CuAl2O4 (#141), at T = 600 K by r2SCAN -> cubic force at classical thermal amplitudes (% of harmonic) 19, 100 × τ_4ph⁻¹/τ_total⁻¹ for heat-carrying modes 16, percentage contribution of tunneling to thermal conductivity 32
K3MoO(SH)S3 (#31) by r2SCAN+rVV10 and r2SCAN -> αe 4.69, polaron binding energy E_pol (electron) 129 meV, mean energy of the longitudinal polar phonons 26 meV
SrRhTeO6 (#163) by r2SCAN -> Sr c-axis RMS displacement at 298 K 0.077 Å, Sr RMS displacement ⊥ c at 298 K 0.093 Å, Rh c-axis RMS displacement at 298 K 0.077 Å, Rh RMS displacement ⊥ c at 298 K 0.060 Å, Te c-axis RMS displacement at 298 K 0.077 Å, Te RMS displacement ⊥ c at 298 K 0.061 Å
SbOF3 (P212121), at 600 K by r2SCAN -> median mean free path of heat-carrying phonons 5.8 nm, median velocity of the phonons responsible for heat conduction 2.2 km s⁻¹, median phonon lifetime (heat-carrying modes) 2.8 ps